Computed values

| crystal | system | theory | remark | mean number of cations bound to N | mean bond length of N [Å] | mean Bader charge of N [e] | shortest distance from N to N [Å] | shortest distance from N to O vacancy [Å] | mean change in the bond vectors far from the dopants [Å] |
|---|---|---|---|---|---|---|---|---|---|
| free-standing 6-cation-layer (0001) slab of hexagonal P-3m1 La<sub>2</sub>O<sub>3</sub> | indexed on a 3.9 × 3.9 × 6.1 Å cell, 2×2 cell, bare, doped with 2 N for O and 1 O vacancy per 53 Å² cell, dopants in the outermost cation layer | r²SCAN+rVV10 | not checked against measurements | 6 | 2.690 | -1.75 | 3.93 | 2.80 | 0.01 |